DFT results

When an O atom (bonded to 3 In and 1 Ga; 3.15 Å from the defect) at an O vacancy holding one H (charge +1; as H on metal; the missing O was bonded to 2 In and 1 Zn; nearest metals In at 2.1 Å, In at 2.1 Å, Zn at 2.7 Å, Zn at 3.6 Å and Zn at 3.6 Å) in amorphous InGaZnO4 with a low mass density of 5.53 g cm⁻³ is calculated with LAK on r²SCAN geometries (remark: such values missed their lab check; a learned potential made the glass), the quadrupole coupling C_Q of ¹⁷O is -2.46 MHz.
When lithium- and silicon-codoped wurtzite AlN, with 2.08% and 4.17% of cation sites occupied, respectively (stress-free, Al45Si2LiN48 SQS supercell, one configuration, monodomain) is calculated with hybrid DFT (HSE06) (remark: not checked against measurements), the elastic constant C11 is 400 GPa, the elastic constant C12 is 138 GPa, the elastic constant C13 is 108 GPa, the elastic constant C33 is 371 GPa and the elastic constant C44 is 121 GPa.
We ran r²SCAN+rVV10 on the etch step NF3(g) → F (on 1 Mg) + NF2 (on 3 Mg and 1 O) (NF3 breaking its N-F bond) on clean MgO(100) surface (periodic slab with a lateral area of 1.41 nm²) and found that its change in the cell's outward dipole (with the products adsorbed, from the surface before the step) is -0.90 e Å.
We ran r²SCAN+rVV10//rev-vdW-DF2 on the surface reaction CCHC(C)O(ads) + O(ads) → CCC(C)O(ads) + OH(ads) on Mo(321) (remark: not checked against measurements) and found that its reaction energy (each species adsorbed separately) is 0.79 eV.
When Zn(C2H5)F/W(110) is calculated with detailed balance with unit sticking on RPBE//rev-vdW-DF2 (remark: the same calculation in rev-vdW-DF2 missed its lab check on binding energies; an adsorbate has partly split), the log10 of the desorption rate constant in s⁻¹ (200 °C) is 2.0, the log10 of the desorption rate constant in s⁻¹ (300 °C) is 4.4 and the log10 of the desorption rate constant in s⁻¹ (400 °C) is 6.0.
We ran r²SCAN on r²SCAN+rVV10 geometries on an m-HfO2 (111) slab in vacuum (P21/c, 5 cation layers) (6 H2O adsorbed on each surface per 49 Å² cell) (remark: the same calculation in r2SCAN+rVV10 missed its lab check) and found that its surface energy (mean of both faces, relative to the crystal and free H2O at 0 K) is -0.63 J/m² and its energy change from the bare film (per H2O taken up, negative if favorable) is -1.071 eV.
When the band of the Ru-C stretch of CH2 bonded to C and three Ru (mixed with the skeletal bend at Ru bonded to C and 9 Ru; one mode per cell) at the reacting site before the step Et* + H* → C2H6 (earlier: C2H6 dissociates at a bond to H) on bare Ru(0001) surface (lateral cell size 1.0 nm²) is calculated with rev-vdW-DF2 (remark: such values missed their lab check in r2SCAN+rVV10), the harmonic wavenumber is 366 cm-1.
We ran DFT (r2SCAN) on the Σ7 (321)[-111] symmetric tilt grain boundary in fcc Au (remark: not checked against measurements) and found that its work of separation is 1.75 J/m².
When the gas-phase dissociative electron attachment e⁻ + Ru(Me-amd)2(CO)2 → Ru(Me-amd)2(CO)⁻ (rearranged) + CO (Me-amd: N,N'-dimethylacetamidinato) is calculated with PBE0-D3(BJ)//ωB97X-D3(BJ) (remark: not checked against measurements), the thermochemical threshold energy at 0 K is 1.10 eV.
When an O atom (bonded to 1 Ga and 3 Zn; 3.91 Å from the defect) at interstitial H (charge -1; as a hydroxyl; nearest metals Ga at 2.3 Å, Zn at 2.4 Å, Zn at 2.7 Å, Zn at 2.8 Å and In at 3.0 Å) in amorphous In-Ga-Zn oxide (In:Ga:Zn = 1:3:6) is calculated with DFT (r2SCAN) (remark: not checked against measurements; a learned potential made the glass; metals trap two of the electrons, and in HSE06 such forms are almost never as stable as charge +1; without the cell's charged background, about 0.2 eV higher per unit of positive charge; with the core hole its sign may differ), the initial-state O 1s binding-energy shift (relative to its element's mean in the defect-free film) is 0.12 eV and the initial-state O 1s binding-energy shift (relative to the same atom without the defect) is 0.31 eV.
We ran r²SCAN+rVV10 on the reaction N-H* + AlCl3 → N-AlCl2* + HCl (first ligand exchange) on α-cristobalite SiO2(101) with 4.9 NH2 per nm² (1.63 nm² cell) (remark: not checked against measurements; the surface is metastable, as it has a lower form) and found that its adsorption energy before reaction (negative if bound) is -2.33 eV, its reaction energy (from the separated reactants to the separated products) is -0.90 eV, its reaction energy (from the separated reactants to the separated products, at the best site found) is -0.95 eV, its reaction energy (from the separated reactants to the adsorbed products, before desorption) is -1.42 eV and its desorption energy of the gaseous product is 0.52 eV.
We ran ωB97M-V//ωB97X-D3(BJ) on the gas-phase dissociation FeCl(CO)2⁺ → Fe(CO)2 + Cl⁺ (remark: not checked against measurements; unsure, as CCSD(T) disagrees; the double hybrid and the other functionals disagree) and found that its dissociation energy at 0 K is 9.57 eV.